Computed values

crystal; space group; functional; onset of direct absorption at 10 per μm [eV]; direct absorption at 589 nm [per μm]; efficiency of an ideal solar cell 0.5 μm thick by direct absorption [%]
Rb2UPuO6; No. 225; r2SCAN shifted to the HSE06 gap; 3.82; 0.00; 1.7